We ran r2SCAN+rVV10 on the reaction O-H* + Cu(acac)2 → O-Cu(acac)* + Hacac (first ligand exchange) on hydroxylated monoclinic-phase HfO2 (-111), OH site density 2.3 per nm² terminal plus 2.3 per nm² bridging (1.31 nm² cell) (remark: crowded by its periodic images) and found that its ZPE correction to the activation barrier, relative to the adsorbed state is 0.00 eV and its zero-point energy correction to the transition-state energy relative to the separated reactants is 0.00 eV.

We ran DFT-r2SCAN on a Ga atom (neighbours O at 1.85, 1.89 and 1.92 Å; H at 1.56 Å; nearest metal In at 3.05 Å; 1.56 Å from the defect) at an O vacancy holding one H (charge 0; as H on metal; the missing O was bonded to 2 In and 1 Ga; nearest metals In at 2.1 Å, Ga at 2.2 Å, In at 2.4 Å, Zn at 3.8 Å and In at 3.9 Å) in amorphous InGaZnO_x (In/Ga/Zn molar ratio 10/1/1) (remark: a learned potential made the glass; it may ionize in a larger cell; this form is never the stable one in HSE06) and found that its Ns↑ − Ns↓ in the atom's PAW sphere is 0.005 electrons, its np↑ − np↓ within the atomic PAW sphere is 0.007 electrons and its d spin density integrated over the atom's PAW sphere is 0.003 electrons.

We ran PBEsol ΔSCF on r2SCAN+rVV10 geometries on an N atom (bonded to 2 H and N, and to Ga of the surface; donating an H bond to N; one of 2 alike) of intact adsorbed N2H4 on clean GaN(10-10) (coverage 1.01 per nm²) (remark: its lab check passed, but had no case like this) and found that its N 1s core-level binding energy (CLBE, from the surface's pre-adsorption vacuum level, aligned to one measured peak) is 406.43 eV and its XPS chemical shift of N 1s from the substrate component is 4.35 eV.

When a defect pair of a phosphorus substitutional on tellurium and a phosphorus substitutional on tellurium in CdTe (charge +2, C1 symmetry, local vibrational mode: the 5th highest of 7 found about its light atoms) is calculated with DFT-r2SCAN, the harmonic vibrational frequency is 249 cm⁻¹.

When a rhenium substitutional on aluminum in corundum (Al2O3) (charge +4, atom: Al with 6 O at 1.76 to 2.20 Å, 2.9 Å from the defect) is calculated with HSE06 ΔSCF on r2SCAN geometries (remark: such values missed their lab check, which had only other elements), the ΔEB(Al 2p) relative to the perfect crystal is 2.11 eV.

We ran rev-vdW-DF2 on the band of the O-H stretch of OH bonded to Hf and La (one mode per cell) at the reacting site after the step O-HfCl3* + H2O → O-HfCl2(OH)* + HCl (earlier: HfCl4 binds at O-H and loses Cl as HCl) on hydroxylated (0001) surface of hexagonal La2O3 with 10.0 OH groups per square nanometer (1.2 nm² cell) (remark: not checked against measurements; one of several forms of this termination; the product may have lower forms) and found that its IIR per cell (E ⊥ surface) is 6.7 km/mol.

We ran PBEsol ΔSCF on r2SCAN+rVV10 geometries on a Co atom (in C12H9Co2O6; bonded to 5 C) of reacted dicobalt hexacarbonyl tert-butylacetylene (split into C12H9Co2O6 (on O and Ru) and H (on Ru)) on Ru(0001) surface with a 1/4 ML p(2×2) oxygen adlayer in hcp hollow sites (coverage 0.57 per nm²) (remark: its lab check passed, but had no case like this; its calibration, in a metal, may not carry over; other products may be lower; less sure for a transition metal in a compound) and found that its binding energy of the Co 2p3/2 photoemission line (zero at the Fermi level, calibrated using one measured line) is 779.17 eV.

We ran DFT-r2SCAN on a Ga atom (bonded to 5 O at 1.81 to 2.07 Å) in amorphous In-Ga-Zn oxide (In:Ga:Zn = 1:2:1) (defect-free, quenched sample 7) (remark: such values missed their lab check; a learned potential made the glass) and found that its nuclear quadrupole coupling constant C_Q of ⁷¹Ga is 18.8 MHz and its asymmetry ηQ of the quadrupole coupling tensor is 0.70.

When Ti on Si's site next to interstitial O in 4H-SiC [P63mc] (4H polytype, charge 0, on the C site with 4 Si at 1.88 to 1.90 Å and the Si site with 4 C at 1.88 to 1.89 Å, atom: C with 1 O at 1.41 Å, 2 Si at 1.81 Å and 1 Ti at 2.04 Å, 1.4 Å from the defect) is calculated with PBEsol ΔSCF on r2SCAN geometries (remark: such values missed their lab check), the C 1s XPS chemical shift vs. the equivalent site in the defect-free crystal is 0.67 eV and the C 1s core-level binding energy shift relative to the average over C sites in the perfect crystal is 0.65 eV.

When a platinum substitutional on titanium in tetragonal SrTiO3 (charge -1, spin 1/2, about C1 symmetry, nucleus: O with 1 Ti at 1.92 Å, 1 Pt at 2.00 Å and 4 Sr at 2.62 to 2.90 Å, 2.0 Å from the atom with the most spin) is calculated with r2SCAN on HSE06 geometries (remark: some of the distortion may be the host's own; in a test radical the isotropic part was over 25% off the all-electron value), the ¹⁷O isotropic hyperfine coupling constant is -12.3 MHz and the A_dip(¹⁷O) (A∥ = A_iso + 2A_dip) is -1.65 MHz.

When a self-supporting film (orientation (101), thickness 1.26 nm) of Ru2Al3 [No. 139] (21 atomic layers, both faces Al-terminated and cut 0.58 Å above the next Al layer, 300 K, current along [010], by projection on atomic spheres) is calculated with DFT-r2SCAN, the relative contribution of atomic layer 1 from the top (aluminum) to the ballistic conductance is 1.1 %, the relative contribution of atomic layer 2 from the top (aluminum) to the ballistic conductance is 2.2 %, the relative contribution of atomic layer 3 from the top (ruthenium) to the ballistic conductance is 16.6 %, the relative contribution of atomic layer 4 from the top (ruthenium) to the ballistic conductance is 8.2 %, the relative contribution of atomic layer 5 from the top (aluminum) to the ballistic conductance is 1.0 % and the relative contribution of atomic layer 6 from the top (aluminum) to the ballistic conductance is 0.6 %.

When the band of the antisymmetric C-H stretch of CH3 bonded to O (2 modes per cell) at the reacting site after the step O-H* + Hf(MeCp)2Me(OMe) → O-Hf(MeCp)Me(OMe)* + MeCpH on α-cristobalite SiO2(101) with a single-silanol density of 4.9 nm⁻² (1.6 nm² cell) is calculated with r2SCAN+rVV10 (remark: the product may have lower forms), the ⟨d⟩ of the stretching bonds is 1.095 Å and the longitudinal interatomic force constant (Cartesian IFC) of the bond is 29.3 eV/Å².

We ran r2SCAN+rVV10 on the etch step XeF2(g) → 2 F (each on 1 Ge) + Xe (near the surface, with no covalent bond to it) (XeF2 breaking its Xe-F bond) on bare Ge(111), with adatoms and rest atoms (2×2) (1.66 nm² cell) and found that its ZPE(adsorbed reactant state) − ZPE(separated reactants) is 0 eV and its ZPE correction to the reaction energy (separated reactants → product) is 0.01 eV.

When the ligand transfer F* + SiHCl(CH3)2 → H* + SiFCl(CH3)2, which hands H to a top Zr atom (originally bonded to 5 F and 3 O) on fluorinated m-ZrO2(-111) with 18.0 F/nm² (1.33 nm² cell) is calculated with r2SCAN+rVV10 (remark: this method missed its lab check on barriers; the starting site has a lower form; the surface is metastable, as it has a lower form), the intrinsic activation energy (relative to the adsorbed reactant) is 1.07 eV, the apparent activation barrier relative to the separated reactants is 0.44 eV and the activation energy of the reverse reaction, measured from the adsorbed products is 0.29 eV.

We ran DD-PBE0 on HSE06 geometries on a defect pair of a nitrogen substitutional on oxygen and an indium substitutional on zinc in ZnO (charge +1, spin 1/2, about C1 symmetry, nucleus: O with 4 Zn at 1.97 to 1.99 Å, 3.14 Å from the atom with the most spin) and found that its ¹⁷O isotropic hyperfine coupling constant is -7.89 MHz, its A_dip(¹⁷O) (A∥ = A_iso + 2A_dip) is -6.07 MHz, its ¹⁷O NQCC is 0.34 MHz and its ∫(ρ↑ − ρ↓) dV over the atom's Voronoi cell is 0.034 electrons.

When B on Al's site next to Ca on Al's site in wurtzite AlN [P63mc] (charge +1, spin 1, about C1 symmetry) is calculated with DFT-HSE06, the summed spin population Σρ(Al) is 0.00 electrons, the summed spin population Σρ(B) is 0.00 electrons, the summed spin population Σρ(Ca) is 0.05 electrons and the summed spin population Σρ(N) is 1.95 electrons.

When the recoil ejection of SiCl from the surface of HCl-treated Si(110) (starting termination of one H per top Si, uptake of 0.8 HCl per nm²) (kick along the outward normal to the group SiCl as a whole, which has 3 Si-Si bonds to the surface and whose Si lies 2.59 Å below the highest atom, 1.25 nm² cell at 0 K, one trajectory after a recoil of 10.49 eV) is calculated with r2SCAN molecular dynamics, the net restoring force F acting on the recoiling SiCl at 9.31 fs is 3.02 eV/Å, the net restoring force F acting on the recoiling SiCl at 19.17 fs is 3.96 eV/Å, the net restoring force F acting on the recoiling SiCl at 31.51 fs is 4.05 eV/Å, the net restoring force F acting on the recoiling SiCl at 43.43 fs is 3.80 eV/Å, the net restoring force F acting on the recoiling SiCl at 61 fs is 2.39 eV/Å and the net restoring force F acting on the recoiling SiCl at 83 fs is 2.18 eV/Å.

When an O atom (bonded to 4 In at 2.09 to 2.32 Å) in a-In-Ga-O (cation ratio In:Ga = 2:1) (defect-free, quenched sample 5) is calculated with HSE06 on r2SCAN geometries (remark: such values missed their lab check; a learned potential made the glass; the sign means little, as η is near 1), the ¹⁷O quadrupole coupling constant (C_Q) is 1.42 MHz.

We ran DLPNO-CCSD(T)/CBS//B3LYP-D4 plus ωB97M-V/SMD solvation on HF attack on an In(OH)2(H2O)-PH2 cluster representing InP with In–P bond rupture in aqueous medium (2 further explicit waters, etchant at 1 mol/L, a path on which the metal first binds the new group) (remark: this method missed its lab check; includes the metal's uptake of water; the metal may hold too few waters) and found that its reactant-complex free energy at 25 °C, referenced to the free reactants is -4.7 kJ/mol, its Gibbs free energy change from the isolated reactants to the first transition state, which involves hydrogen transfer, at 25 °C is 74.1 kJ/mol, its Gibbs energy of the first intermediate relative to the separated reactants, with the bond whole and no new group other than water on the metal, 25 °C is 29.6 kJ/mol, its Gibbs energy of the second transition state relative to the separated reactants, In–F forms and In–O breaks, 25 °C is 53.1 kJ/mol, its ΔG(IM2) relative to isolated reactants (bond unbroken, new metal-bound group other than H₂O, T = 25 °C) is 12.6 kJ/mol and its free energy at 25 °C of the third activated complex (cleavage of the In-P bond) with the separated reactants taken as zero is 14.7 kJ/mol.

When the reactant complex of the gas-phase abstraction Ta(CH3O)5 + O → Ta(CH3O)4(HCHO) + OH (triplet) is calculated with PBE0-D3(BJ)//ωB97X-D3(BJ) (remark: not checked against measurements), the relative enthalpy ΔH at 298 K (isolated reactants taken as zero) is -75.5 kJ/mol.

We ran ωB97M-V/C-PCM//B3LYP-D4 on the aqueous-phase hydrolysis of the Ga-As linkage by water in the GaCl2(H2O)-AsH2 cluster representing GaAs (3 further explicit waters, in pure water, hydrolysis) (remark: this method missed its lab check; in ωB97M-V/SMD it lies below a neighboring minimum, so is no barrier from that side; includes the metal's uptake of water; the metal may hold too few waters) and found that its ΔG‡(TS2) with respect to the separated reactants for Ga–As bond scission at 25 °C is 27.6 kJ/mol.

When a manganese substitutional on germanium in rutile GeO2 (net spin 3 μB at charge 0 and 4 μB at charge -1) is calculated with DFT-r2SCAN (remark: a lower electronic state was found; such energies were too low in their lab check), the optical ionization energy (vertical) for electron detrapping from charge -1 is 1.32 eV and the Eem^vert (h⁺ capture, initial q = -1) is 1.19 eV.

When a freestanding [001]-oriented nanowire, 0.42 nm in diameter, of ZrSi2 [No. 63] (3 atoms per repeat, as ZrSi2) is calculated with PBEsol on rescaled r2SCAN geometries (remark: another spin state competes), the maximum atomic magnetic moment is 0.70 μB, the minimum atomic magnetic moment m_min (negative when opposite to the largest moment) is 0.00 μB and the sum of local magnetic moments per 3-atom cell is 0.71 μB.

We ran DFT-PBEsol on Ru50Zr50 as a non-crystalline solid (melt-quenched) (remark: a learned potential made the glass) and found that its min. Ru–Ru NN distance is 2.44 Å, its d_min(Ru–Zr) is 2.43 Å and its min. Zr–Zr NN distance is 2.76 Å.